## hexagonal lanthanum oxide, diffusion of interstitial sodium, path: the lowest for long-range travel within one plane, charge +1
r2SCAN results
remark: not checked against measurements
activation energy for migration under hydrostatic strain, volume change -1.5%: 1.804 eV
activation energy for migration under hydrostatic strain, volume change +1.5%: 1.449 eV
migration barrier Em (ε_biaxial = +2%, (001) plane): 1.813 eV
migration energy at -1% strain under uniaxial stress along [100], most favorable orientation: 1.584 eV
migration energy at +1% strain under uniaxial stress along [100], most favorable orientation: 1.606 eV

## 4H-silicon carbide, diffusion of interstitial hydrogen, path: the lowest for long-range travel within one plane, charge -1
r2SCAN results
remark: a rival form or path lies close; not checked against measurements
activation energy for migration under hydrostatic strain, volume change -1.5%: 2.523 eV
activation energy for migration under hydrostatic strain, volume change +1.5%: 2.411 eV
migration barrier Em (ε_biaxial = -2%, (001) plane): 2.559 eV
migration barrier Em (ε_biaxial = +2%, (001) plane): 2.338 eV
migration energy at -1% strain under uniaxial stress along [100], most favorable orientation: 2.483 eV

## rock salt titanium carbide, diffusion of interstitial fluorine, path: the lowest for long-range travel
PBEsol results
remark: a rival form or path lies close; not checked against measurements
activation energy for migration under hydrostatic strain, volume change -1.5%: 4.955 eV
activation energy for migration under hydrostatic strain, volume change +1.5%: 4.813 eV
Em at -2% biaxial (001) in-plane strain, most favourable orientation: 4.795 eV
Em at +2% biaxial (001) in-plane strain, most favourable orientation: 4.450 eV
migration energy at -1% strain under uniaxial stress along [100], most favorable orientation: 4.771 eV
migration energy at +1% strain under uniaxial stress along [100], most favorable orientation: 4.774 eV

## bixbyite indium oxide [Ia-3], diffusion of interstitial iron, path: the lowest for long-range travel, charge +2
r2SCAN results
remark: a rival form or path lies close; the supercell may bias an open shell's anisotropy; not checked against measurements
activation energy for migration under hydrostatic strain, volume change -1.5%: 0.720 eV
activation energy for migration under hydrostatic strain, volume change +1.5%: 0.596 eV
Em at -2% biaxial (001) in-plane strain, most favourable orientation: 0.773 eV
migration energy at -1% strain under uniaxial stress along [110], most favorable orientation: 0.680 eV
migration energy at +1% strain under uniaxial stress along [110], most favorable orientation: 0.634 eV

## wurtzite AlN [P63mc], As migration by the vacancy mechanism, path: the lowest for long-range travel within one plane, on N's site, paired with a vacancy of N, charge +1
r2SCAN results
remark: a rival form or path lies close; not checked against measurements
activation energy for migration under hydrostatic strain, volume change -1.5%: 5.036 eV
activation energy for migration under hydrostatic strain, volume change +1.5%: 4.843 eV
migration barrier Em (ε_biaxial = -2%, (001) plane): 4.923 eV
migration barrier Em (ε_biaxial = +2%, (001) plane): 4.859 eV
migration energy at -1% strain under uniaxial stress along [100], most favorable orientation: 4.890 eV
migration energy at +1% strain under uniaxial stress along [100], most favorable orientation: 4.893 eV

## alpha-titanium, diffusion of interstitial hydrogen, path: the lowest for long-range travel
PBEsol results
remark: a rival form or path lies close; this method missed its lab check
activation energy for migration under hydrostatic strain, volume change -1.5%: 0.550 eV
activation energy for migration under hydrostatic strain, volume change +1.5%: 0.509 eV
migration barrier Em (ε_biaxial = -2%, (001) plane): 0.533 eV
migration barrier Em (ε_biaxial = +2%, (001) plane): 0.527 eV
migration energy at -1% strain under uniaxial stress along [100], most favorable orientation: 0.504 eV
migration energy at +1% strain under uniaxial stress along [100], most favorable orientation: 0.502 eV

## MgO (magnesium oxide), vacancy-mediated nickel diffusion on the magnesium sublattice, path: the lowest for long-range travel, charge -2
r2SCAN results
remark: a rival form or path lies close; the supercell may bias an open shell's anisotropy; not checked against measurements
activation energy for migration under hydrostatic strain, volume change -1.5%: 2.135 eV
activation energy for migration under hydrostatic strain, volume change +1.5%: 1.971 eV
Em at -2% biaxial (001) in-plane strain, most favourable orientation: 2.109 eV
Em at +2% biaxial (001) in-plane strain, most favourable orientation: 1.792 eV
migration energy at -1% strain under uniaxial stress along [110], most favorable orientation: 2.056 eV
migration energy at +1% strain under uniaxial stress along [110], most favorable orientation: 1.921 eV

## orthorhombic nickel monosilicide [Pnma], vacancy-mediated silver diffusion on the nickel sublattice, path: the lowest for long-range travel
PBEsol results
remark: a rival form or path lies close; not checked against measurements
activation energy for migration under hydrostatic strain, volume change -1.5%: 2.703 eV
activation energy for migration under hydrostatic strain, volume change +1.5%: 2.533 eV
migration barrier Em (ε_biaxial = +2%, (001) plane): 2.486 eV
diffusion barrier under uniaxial [100] loading, strain -1%: 2.603 eV
diffusion barrier under uniaxial [100] loading, strain +1%: 2.621 eV